First-principles data

mBEEF run on Y2Pt4ZnGa3 (P-4m2), -3.6% uniaxial strain along [110], other dimensions held finished: DOS within ~0.2 eV of EF = 0.387 states/eV per atom, strain energy = 14.93 meV atom⁻¹, longitudinal stress in uniaxial tension (+) or compression (−) = -7.832 GPa
PBEsol run on tetragonal Cr₂B (I4/mcm) finished: ΔEf = -0.42 eV atom⁻¹
r2SCAN run on cubic MgMnCoPt (F4̄3m), keeping the MgMnRhPt lattice finished: net magnetization = 1.32 μB per atom
MS2 run on hexagonal MgAuB₄ (P6/mmm) finished: DOS within ~0.2 eV of EF = 0.258 states/eV per atom
revTPSS run on VMoPt4 (Pmmm) finished: DOS within ~0.2 eV of EF = 0.660 states/eV per atom
PET-OMAD-S (machine-learned potential) run on tetragonal HfTaZr₂Ge₂ (P4mm) finished: stiffness matrix element C11 = 141.5 GPa, stiffness matrix element C12 = 163.3 GPa, stiffness matrix element C13 = 85.62 GPa, stiffness matrix element C33 = 274.6 GPa, stiffness matrix element C44 = 41.58 GPa
r2SCAN run on rhombohedral LiVPb₂O₆ (R3) finished: crystallographic density Dx = 7.486 g cm⁻³, nearest-neighbor distance averaged over all atoms = 1.967 Å, lattice parameter a = 5.437 Å, V-site bond length averaged over the 6 nearest neighbours = 1.928 Å
r2SCAN+D3(BJ) run on monoclinic Ta₄Te₇S (Pm), (001)-plane biaxial strain: +4.5%, cell clamped out of plane finished: DOS within ~0.4 eV of EF = 0.546 states/eV per atom, strain energy = 46.52 meV atom⁻¹, average in-plane normal stress (+ tensile, − compressive) = 5.860 GPa
EAM (force field) run on WMo2Ni2 (I4mm) (remark: doubtful: it relaxed to a cell whose proportions differ from the given one's by over 8%) finished: cell volume per atom = 14.2 A^3/atom
HSE06 run on rhombohedral NbMoS₄ (R3m), under 1.5 GPa finished: DOS within ~0.2 eV of EF = 0.318 states/eV per atom
SevenNet-0 (machine-learned potential) run on rhombohedral ZnAl₄As₄S (R3m) finished: ΔEf = -0.55 eV atom⁻¹
r2SCAN run on rhombohedral Na₂LiWO₃F₃ (R3) finished: electron effective mass m* = 3.43 mₑ
GFN1-xTB (tight binding) run on tetragonal In₅PAs₄ (I4/mmm) finished: cell volume per atom = 19.5 A^3/atom
PET-OMAD-S (machine-learned potential) run on triclinic Zn₅Te₂SSe₂ (P1), P1 ordering, 50% unlike pairs finished: cell volume per atom = 23.8 A^3/atom
PBEsol run on orthorhombic Ba₄TeSI₂ (Imma) finished: DOS within ~0.4 eV of EF = 0.440 states/eV per atom, total energy with respect to the P2/m-ordered phase = 4.566 meV atom⁻¹
B3LYP run on rhombohedral Mg₂Hg₂S₃Se (R3m) finished: calculated band-gap energy = 1.48 eV
r2SCAN+rVV10 run on monoclinic Pb₂Sn₆Se₇S (Cm), (010) plane strained biaxially by -1% finished: electron effective mass m* = 0.20 mₑ
PET-MAD-S 1.6 (machine-learned potential) run on tetragonal Sr₂Zn₃Ga₄Si (P4̄m2) finished: frequency of the lowest Γ-point optical mode (negative values denote imaginary frequencies) = -42.84 cm-1
PBEsol run on tetragonal HgCu₄S₅ (I4̄) finished: ΔEf = -0.19 eV atom⁻¹
MACE-MPA-0 (machine-learned potential) run on orthorhombic Zn₂Cd₂S₃Se (Pmm2) finished: Voigt–Reuss–Hill shear modulus = 21.29 GPa, E_VRH = 56.59 GPa, Poisson's ratio from the Hill-averaged bulk and shear moduli = 0.329, polycrystalline longitudinal sound velocity = 4.263 km s⁻¹, speed of sound (shear waves, polycrystal) = 2.150 km s⁻¹, ΘD (elastic) = 249.1 K
HSE06 run on BaSrCuP2 (Cmc21), +2% biaxial strain in the (001) plane finished: DOS within ~0.2 eV of EF = 0.382 states/eV per atom
PET-OMat-S (machine-learned potential) run on orthorhombic NbPt (Pnma) finished: ΔEf = -0.54 eV atom⁻¹
r2SCAN+D3(BJ) run on LiPO2 (P21/m) finished: cell volume per atom = 11.3 A^3/atom
r2SCAN+rVV10 run on rhombohedral GeAs₂Te₄ (R3̄m), (0001) plane strained biaxially by -1% finished: lattice parameter a = 4.048 Å, lattice parameter c = 40.76 Å, crystallographic density Dx = 6.311 g cm⁻³, nearest-neighbor distance averaged over all atoms = 2.864 Å, shortest Te–neighbor distance in the first coordination shell = 2.819 Å, maximum first-shell bond length around tellurium = 2.992 Å [experiment: unstrained GeAs2Te4 (trigonal, R-3m): a = 4.083, c = 40.38 Å, density 6.26 g/cm³ (X-ray density)]